Computed values

crystal, method, remark, silicon-carbon distance in the activated complex (bond being broken) [angstrom], "imaginary frequency of the transition state (magnitude, rigid slab) [cm-1]", net atomic Bader charges summed over the adsorbate in the transition state [e], zero-point vibrational energy correction to the forward reaction barrier [eV]
cleavage of adsorbed cyclo[CH(SiI2)CHCHCHCH] into adsorbed cyclopentadienyl and adsorbed SiI2 on the mixed Co/Si-terminated CoSi2(110) surface, rev-vdW-DF2, further bonds break past the saddle, 2.44, 22, -2.29, -0.04